DFT results

* an isolated pair of neutral Pd and Bi atoms, lowest electronic state found, classical scattering by the repulsive part of the potential, by centre-of-mass energy: scalar-relativistic ωB97M-V (remark: not checked against measurements) momentum-transfer cross section (at 100 eV) 5.79 Å², momentum-transfer cross section (at 300 eV) 3.83 Å², momentum-transfer cross section (at 1000 eV) 2.20 Å², momentum-transfer cross section (at 3000 eV) 1.24 Å²
* an isolated pair of neutral Mg and Nb atoms, lowest electronic state found, classical scattering by the repulsive part of the potential, by centre-of-mass energy: scalar-relativistic MP2 (remark: not checked against measurements) momentum-transfer cross section (at 100 eV) 3.70 Å²
* isolated Cl⁰–Ba⁰ atom pair, energy: CM frame, scattering: classical, potential: repulsive part, state: lowest found: scalar-relativistic PBE0 (remark: not checked against measurements) momentum-transfer cross section (at 100 eV) 4.91 Å², momentum-transfer cross section (at 300 eV) 2.90 Å², momentum-transfer cross section (at 1000 eV) 1.41 Å², momentum-transfer cross section (at 3000 eV) 0.680 Å²
* isolated Hf⁰–Ta⁰ atom pair, energy: CM frame, scattering: classical, potential: repulsive part, state: lowest found: scalar-relativistic ωB97M-V (remark: not checked against measurements) momentum-transfer cross section (at 100 eV) 5.01 Å², momentum-transfer cross section (at 300 eV) 3.40 Å², momentum-transfer cross section (at 1000 eV) 2.07 Å², momentum-transfer cross section (at 3000 eV) 1.24 Å²